Q: What does PBE+D3(BJ) give for MoSeTe [No. 11] (+0.8% equibiaxial strain in (001))?
A: The N(E) within ~0.4 eV of EF is 0.366 states/eV per atom, the strain-induced change in total energy is 1.333 meV atom⁻¹ and the average in-plane stress (σxx + σyy)/2 (tensile > 0) is 1.179 GPa.